Crystal & System & Functional & Remark & Vibrational frequency in the harmonic approximation [cm^-1] \\
\hline
α-cristobalite SiO2(101) slab bearing 4.9 single silanols (≡Si-OH) per square nanometer of surface & loss peak (mostly the O-H stretch of hydrogen-bonded OH bonded to Si) in the infrared difference spectrum (after less before, reacting groups only, field normal to the surface, 20 cm-1 line width) of the step Ga-O-H* + HfCl4 → Ga-O-HfCl3* + HCl (earlier: GaMe3 binds at O-H and loses Me as CH4, then H2O replaces the grafted group's Me with OH, releasing CH4 (twice)), A_cell = 1.6 nm² & r2SCAN+rVV10 & such values missed their lab check in r2SCAN+rVV10; the product may have lower forms & 3551 \\